Computed values

Compound; Space group; Case; Functional; Bader charge of the Pt atom in charge state +4 [e]; Bader charge of the Pt atom in charge state +3 [e]; Bader charge of the Pt atom in charge state 0 [e]
rhombohedral dibismuth triselenide; R-3m, No. 166; Pt interstitial (Pt_i); r²SCAN+rVV10; 0.23; 0.19; -0.28